DFT results

When pristine anatase TiO2(001) after O-to-S substitution at 5.5 sites per nm² (surface unit cell of 1.28 nm²) is calculated with r2SCAN+rVV10 (remark: the starting surface has a lower form), the mean atoms-in-molecules (AIM) charge by Bader partitioning for added S with Ti coordination number 2 is -0.90 e and the mean S-Ti bond length for added S bonded to 2 Ti is 2.312 angstrom.